Calculated properties

[HSE06] monoclinic ordered In0.125Al0.875N (Cm), La_Al defect, ordered-alloy cell, site 2a, N coordination number 4, mean interatomic distance to these N atoms 1.91 Å: zero phonon line (electron capture at charge +1) = 4.19 eV, relaxation energy (electron capture at charge +1) = 0.66 eV, mean phonon energy (electron capture at charge +1) = 66 meV, lower bound on the Huang Rhys factor (electron capture at charge +1) = 9.9, classical barrier to nonradiative capture (electron capture at charge +1) = 4.76 eV, emission peak if radiative (electron capture at charge +1) = 3.53 eV
[rev-vdW-DF2] Si-terminated TiSi(210) slab with TiI3 adsorbed (bulk axes b < c < a): shortest bond from adsorbate Ti to surface Si = 2.51 Å, shortest bond from adsorbate Ti to surface Ti = 3.19 Å, shortest bond from adsorbate I to surface Ti = 2.86 Å, longest Ti-I bond length within the adsorbate = 2.77 Å
[DD-PBE0] an O vacancy in amorphous In-Ga-Zn oxide (In:Ga:Zn = 1:1:2) (remark: a learned potential made the glass; not checked against measurements; in r2SCAN it would probably ionise first at most sites; a larger cell would probably lower r2SCAN's barrier at most sites): standard deviation over sites of the lowest single-hop barrier (charge 0, the vacancy moves) = 0.71 eV
[r2SCAN + Boltzmann transport with a constant mean free path] LuOsB2 (Pnma), r2SCAN structure, axes b < a < c (remark: not checked against measurements): transverse orbital magnetoresistance Δρ/ρ (averaged over three axes, with field times mean free path at 100 T nm) = 2.0 %, transverse orbital magnetoresistance Δρ/ρ (averaged over three axes, with field times mean free path at 1000 T nm) = 56 %, longitudinal orbital magnetoresistance Δρ/ρ (averaged over three axes, with field times mean free path at 100 T nm) = 1.1 %, longitudinal orbital magnetoresistance Δρ/ρ (averaged over three axes, with field times mean free path at 1000 T nm) = 18 %
[LDA] 4-layer stack of MoSi2N4 in AbBcBbA BcCaCcB AbBcBbA BcCaCcB stacking, stacking written from the bottom layer up, anion sites capitalized (remark: not checked against measurements): lattice constant (fixed at the lone layer's) = 2.878 Å, electrostatic potential step (vacuum above minus below) = 135.3 mV, out-of-plane 2D polarization (positive upward) = 1.198 pC/m
[PBEsol] Rh (Fm-3m), randomly placed interstitial B atoms, 2.9 per 100 lattice sites: shortest distance from B to the nearest B = 2.81 Å, shortest distance from B to the nearest Rh = 1.97 Å, shortest distance from Rh to the nearest Rh = 2.55 Å
[optB88-vdW//rev-vdW-DF2] atomic C adsorbed on N-terminated ε-TaN(10-11) (remark: the same calculation in rev-vdW-DF2 missed its lab check): formation energy (against CH4(g) and H2(g)) = 1.68 eV
[PBEsol] interstitial H at the coincidence interface of tetragonal MoSi2(110) with N-terminated TiN(111), one solute atom per 0.71 nm², matched at 4:9 surface cells, rotated by 0.1°, TiN strained by 0.9% and 0.6% (remark: the same calculation in r2SCAN missed its lab check; an idealized interface, with no sites tried inside the TiN; the fracture surfaces are metastable): Rice-Wang change in the work of separation per solute atom (negative if embrittling) (solute on the TiN fracture surface) = -1.19 eV
[PBE0-D3(BJ) on r2SCAN+rVV10 geometries] amorphous SiBCN with 8 at.% H (Si28B24N54C8H10 model), reaction Si-C + HF → Si-F + H-C of one molecule with one Si-C bond, one site picked for a low-lying TS, d(Si–C) = 1.98 Å, attacked Si bound to 3 N + 1 C, leaving C to 1 B + 3 Si, ∠Si–C–X = 97°, 102°, 136° (remark: the glass is a bond-switching model; this glass's gap and easiest reactions may be those of defects): calculated gap of the cell at Γ (before the molecule comes) = 3.82 eV
[r2SCAN+rVV10] isolated slab of 8 cation layers cleaved from bulk Fm-3m fluorite CeO2 parallel to (110), NH3 adsorbed on both faces, 1 per 42 Å² on each (remark: not checked against measurements): surface energy (mean of both faces, relative to the crystal and free NH3 at 0 K) = 1.10 J/m2, energy relative to the bulk cubic (fluorite, Fm-3m) phase and free NH3 at 0 K = 356.2 meV per cation, energy change from the bare film (per NH3 taken up, negative if favorable) = -0.880 eV
[rev-vdW-DF2] pristine Cu(111), ordered monolayer of the alkyne C6H10 (R-C≡CH → RCC* + ½ H2, R = butyl), grafting density 3.64 molecules/nm², 1 per simulation cell: number of gauche bonds in the tails = 0 per cell, mean number of bonds to the surface = 4 per molecule, mean bond length from the molecule's C to the surface's Cu = 2.13 Å
[transition-state theory on rev-vdW-DF2//r2SCAN+rVV10] bare Ru(0001) surface, reaction MoO2Cl2 → MoO2Cl* + Cl* at a full inhibitor layer of trimethoxy(propyl)silane (bound by Si(nPr)(OMe)3 → SiC6H15O3* + ½ H2; 1.9 per nm²), less one molecule per cell,, 10 Pa gas pressure, 1.57 nm² cell (remark: not checked against measurements; an upper limit; with estimated vibrations): log10 of the net rate per site in s⁻¹, ignoring competing reactions (250 °C) = 4.2, log10 of the net rate per site in s⁻¹, ignoring competing reactions (400 °C) = 4.2, log10 of the net rate per site in s⁻¹, ignoring competing reactions (550 °C) = 4.1